crystal & system & method & remark & ETS(covered) − ETS(clean), both relative to the gas phase [eV] \\
\hline
formation of C2H5* and I* from CH3CH2I* on the Mo(110) slab with Cp preadsorbed at a surface density of 2.3 nm⁻² & surface cell area 1.75 nm² & optB88-vdW//rev-vdW-DF2 & the same calculation in rev-vdW-DF2 missed its lab check on clean surfaces' barriers; the clean surface's cell may differ in width & 0.05 \\